Computed values

Compound  Symmetry  System  Theory  Result
MgCoGeH  P4/nmm, #129  spin-restricted  r²SCAN  formation energy from the elements 0.0 eV/atom
BaTi2Bi2(105) surface  I4/mmm, #139  -  r²SCAN  work function 3.2 eV
Na2NiBr4  Pbam, #55  -  r²SCAN  maximum altermagnetic spin splitting 0.12 eV; average AM spin splitting 0.011 eV; stabilization energy of the best altermagnetic state over the best non-altermagnetic state 1.0 meV per magnetic atom
La2Zn2BN3  Immm, #71  -  r²SCAN  cell volume per atom 17 Å^3/atom